Calculated properties

With r2SCAN+rVV10, we obtain for the band of the O-H stretch of OH bonded to Si (one mode per cell) at the reacting site after the step O-HfCl3* + H → O-HfCl2* + HCl (earlier: HfCl4 binds at O-H and loses Cl as HCl) on Q³ α-cristobalite SiO₂(101) surface (4.9 SiOH nm⁻²) (1.6 nm² per periodic cell) (remark: such values missed their lab check in r2SCAN+rVV10; the product may have lower forms) a harmonic frequency of 3821 cm^-1, an anharmonicity-corrected wavenumber (Morse model) of 3636 cm^-1 and a ν̃_harm with H replaced by ²H of 2783 cm^-1.

With rev-vdW-DF2, we obtain for the band of the rock of CH3 bonded to N (mixed with the antisymmetric N-C stretch of CH3 bonded to N; the 3rd highest in wavenumber of 3 such; one mode per cell) at the reacting site after the step Hf(NMe2)4 → Hf(NMe2)3* + NMe2* on Ru(0001), with a quarter layer of O in hcp hollows (2×2) (1.0 nm² cell) (remark: such values missed their lab check in r2SCAN+rVV10; the product may have lower forms) a harmonic frequency of 1007 cm^-1.

With rev-vdW-DF2, we obtain for the band of the C-C stretch of CH3 bonded to C (one mode per cell) at the reacting site before the step O-H* + O-ZnEt* → (O)2Zn* + C2H6 (earlier: ZnEt2 binds at O-H and loses Et as C2H6) on OH-terminated amorphous InGaZnO₄ (6.9 OH nm⁻²) (1.2 nm² per periodic cell) (remark: such values missed their lab check in r2SCAN+rVV10; one small patch, and a learned potential made the glass) a harmonic frequency of 997 cm^-1.

With rev-vdW-DF2, we obtain for the band of the S-H stretch of weakly hydrogen-bonded SH bonded to Ge (one mode per cell) at the reacting site before the step S-H* + HfCl4 → S-HfCl3* + HCl on Ge(100)-(2×1) with 0.5 ML SH and 0.5 ML H (one of each on every dimer, SH all on one side of the row) (1.3 nm² per periodic cell) a harmonic frequency of 2466 cm^-1.

Calculations on the band of the antisymmetric Mo-Cl stretch of Cl bonded to Mo and Rh (one mode per cell) at the reacting site after the step MoCl5 → MoCl4* + Cl* on pristine Rh(111) (1.0 nm² per periodic cell) with rev-vdW-DF2 (remark: such values missed their lab check in r2SCAN+rVV10; the product may have lower forms) yield a harmonic frequency of 308 cm^-1.

Calculations on N on O's site next to Sn on In's site in bixbyite In2O3 in Ia-3 (charge 0, C1 symmetry, local vibrational mode: the only one) with r2SCAN meta-GGA (remark: its lab check passed, but had no case like this) yield a harmonic vibrational frequency of 711 cm^-1 and a localised-mode wavenumber in the harmonic approximation for ¹⁵N rather than ¹⁴N on the defect's N site of 691 cm^-1.

With r2SCAN+rVV10, we obtain for the band of the twist of NH2 bonded to Hf and Si (mixed with the rock of NH2 bonded to Hf and Si; the 3rd highest in wavenumber of 3 such; one mode per cell) at the reacting site after the step N-H* + HfBr4 → N-HfBr3* + HBr on β-phase Si₃N₄ (0001) surface with areal densities of 6.0 NH₂/nm² and 6.0 NH/nm² (1.5 nm² per periodic cell) (remark: such values missed their lab check in r2SCAN+rVV10; the product may have lower forms; less sure, as it couples to atoms that were held) a harmonic frequency of 707 cm^-1 and a ν̃_harm with H replaced by ²H of 527 cm^-1.

With DFT (PBEsol), we obtain for the band of the bend of OH bonded to three Al (the higher in wavenumber of 2 such; one mode per cell) at the reacting site after the step O-SiMe3* + AlMe3 → O-AlMe2* + SiMe4 (earlier: SiMe3(NMe2) binds at O-H and loses NMe2 as HNMe2) on hydroxyl-covered (0001) face of alpha-Al₂O₃ with 15.3 bridged OH groups/nm² (1.4 nm² per periodic cell) (remark: such values missed their lab check in r2SCAN+rVV10; the product may have lower forms) a harmonic frequency of 1235 cm^-1.

With r2SCAN+rVV10, we obtain for the band of the O-H stretch of hydrogen-bonded OH bonded to two Hf (one mode per cell) at the reacting site after the step O-H* + O-MoO2Cl* → (O)2MoO2* + HCl (earlier: MoO2Cl2 binds at O-H and loses Cl as HCl) on hydroxylated monoclinic HfO₂(001) (bridging OH density 7.6 nm⁻²) (1.1 nm² per periodic cell) (remark: such values missed their lab check in r2SCAN+rVV10; the product may have lower forms) a harmonic frequency of 3006 cm^-1 and a ν̃_harm with H replaced by ²H of 2192 cm^-1.

Calculations on the V_Al-Hᵢ complex in AlN (charge -1, C1 but nearly Cs symmetry, local vibrational mode: the highest of 3, mainly a stretch of N-H) with r2SCAN meta-GGA yield a harmonic vibrational frequency of 3272 cm^-1, a harmonic LVM frequency ω after D-for-H substitution at the defect of 2389 cm^-1 and a harmonic vibrational frequency with one ¹⁴N atom 1.03 Å from the defect's H replaced by ¹⁵N of 3265 cm^-1.

Calculations on the N_O-Sc_Zr complex in monoclinic ZrO₂ in P2₁/c (charge +1, at a 3-fold site of O, C1 symmetry, local vibrational mode: the only one, mainly a stretch of O-N) with RPBE at r2SCAN's lattice (remark: its lab check passed, but had no case like this) yield a harmonic vibrational frequency of 969 cm^-1.

With PBEsol at r2SCAN's lattice, we obtain for the Si_Ga-Nᵢ complex in GaN (charge +1, Cs symmetry, local vibrational mode: the 3rd highest of 11, mainly a stretch of N-Si) a harmonic vibrational frequency of 811 cm^-1.